DFT results

At the hybrid DFT (HSE06) level, substitutional lead on the silicon site (PbSi) in α-quartz silicon dioxide (No. 154) (remark: spin-orbit coupling matters here, and is left out; the host's gap may be too narrow) shows a transition level above valence band (+1/0) of 0.17 eV and a transition level below conduction band (+1/0) of 7.65 eV.
According to dielectric-dependent range-separated hybrid r2SCAN, Na substituting for In in free-standing monolayer InSe (remark: the defect holds the carrier little better than the perfect sheet does; the same atoms are lower as another defect; one charge is never the lowest in HSE06 (negative U); such values missed their lab check) has a transition level above valence band (+1/0) of 0.26 eV, a transition level below conduction band (+1/0) of 2.91 eV and a transition level relative to the vacuum level (+1/0) of -6.68 eV.
According to r2SCAN with HSE06 band edges, a palladium interstitial (Pd_i) in carbon (C) (No. 227) (remark: a lower state may be missing; not converged with the cell's size; less sure for a partly filled d or f shell; the host's gap may be too narrow) has a transition level above valence band (+1/0) of 1.60 eV, a transition level below conduction band (+1/0) of 3.70 eV, a transition level above valence band (0/-1) of 3.30 eV, a transition level below conduction band (0/-1) of 2.00 eV, a transition level above valence band (-1/-2) of 4.91 eV and a transition level below conduction band (-1/-2) of 0.38 eV.
At the hybrid DFT (HSE06) level, Ir substituting for Mo in free-standing monolayer 2H-MoS2 (remark: such values missed their lab check) shows a transition level above valence band (0/-1) of 1.76 eV, a transition level below conduction band (0/-1) of 0.46 eV and a transition level relative to the vacuum level (0/-1) of -4.62 eV.
According to HISS, substitutional silicon on the zirconium site (SiZr) in m-zirconium oxide (total spin moment of 1 μB in the +1 charge state and 0 μB in the 0 charge state, with a metastable structure in the 0 charge state) (remark: it has rearranged away from the named sites; this method missed its lab check) has a transition level above valence band (+1/0) of 1.64 eV and a transition level below conduction band (+1/0) of 4.50 eV.
At the DD-PBE0 on r2SCAN geometries level, Mo_i in amorphous La2O3 (averaged over the lowest-energy site in each cell) (remark: not checked against measurements; a learned potential made the glass; this method may prefer other sites) shows a transition level above valence band (+6/+5) of 2.34 eV, a transition level above valence band (+5/+4) of 2.86 eV and a transition level above valence band (+4/+3) of 3.17 eV.
At the DD-r2SCAN level, the fluorine-hydrogen pair (F_O–H_i) in m-hafnium dioxide (lowest-energy configuration for each charge state) (remark: the pair may not be bound; not checked against measurements) shows a transition level above valence band (+2/0) of 4.22 eV, a pressure coefficient of the transition level's height above the valence band (+2/0) of 6 meV/GPa and a pressure coefficient of the transition level's depth below the conduction band (+2/0) of 2 meV/GPa.
According to HSE06 + a hydrogenic model with r2SCAN's band mass, a potassium interstitial (K_i) in anatase (titania) (remark: a lower state may be missing; the host's gap is unsure; this method missed its lab check) has a transition level above valence band (+1/0) of 3.68 eV and a transition level below conduction band (+1/0) of 0.00 eV.
According to hybrid DFT (HSE06), the adsorbed S atom on suspended monolayer SnS with the puckered, black-phosphorus-like structure (remark: such values missed their lab check) has a transition level above valence band (0/-2) of 1.81 eV, a transition level below conduction band (0/-2) of 0.42 eV and a transition level relative to the vacuum level (0/-2) of -3.40 eV.
According to DFT (r2SCAN), As on In's site in zinc-blende InP (F-43m) (in its lowest form at each charge) has a transition level above valence band (+1/0) of 0.63 eV, a pressure coefficient of the transition level's height above the valence band (+1/0) of 20 meV/GPa and a pressure coefficient of the transition level's depth below the conduction band (+1/0) of 65 meV/GPa.
According to DFT (r2SCAN), interstitial oxygen in amorphous indium gallium oxide (In:Ga = 1:2) (site hosting a peroxide anion at net defect charge 0, cation–O distances 1.95 Å (Ga) and 2.20 Å (In) for one atom, 2.02 Å (Ga) and 2.17 Å (In) for the other) (remark: a learned potential made the glass; not checked against measurements, and a related check on crystals missed; one site in one model) has a transition level above valence band (0/-2) of 0.98 eV.
At the r2SCAN+rVV10 + spin-orbit coupling level, Hf substituting for Mo in free-standing monolayer 2H-MoSe2 (remark: such values missed their lab check) shows a transition level above valence band (+1/0) of -0.24 eV, a transition level below conduction band (+1/0) of 1.70 eV, a transition level relative to the vacuum level (+1/0) of -5.72 eV, a transition level above valence band (0/-1) of 0.53 eV, a transition level below conduction band (0/-1) of 0.93 eV and a transition level relative to the vacuum level (0/-1) of -4.95 eV.